Co3Cu4 (R3m) by r2SCAN => volume 11.2 Å³ per atom
Cs2SiH6 (Fm-3m) by PBEsol => volume 16.2 Å³ per atom
SrBa2PbTe4 (P2/m) by PBEsol => volume 38.3 Å³ per atom
MgZn3Pt6Si2 (R3m) by PET-OMAD-S (machine-learned potential) => volume 15.4 Å³ per atom
Ti3Pd2 (P4/mmm) by PET-OMat-S (machine-learned potential) => volume 16.0 Å³ per atom
AgCu3 (Imma) by EAM (force field) => volume 13.3 Å³ per atom
BaTlSb (P63mc) by PET-OMat-S (machine-learned potential) => volume 40.3 Å³ per atom
MnCoAl (P4/nmm) by HSE06 (remark: doubtful: the cell isn't fully relaxed) => volume 12.7 Å³ per atom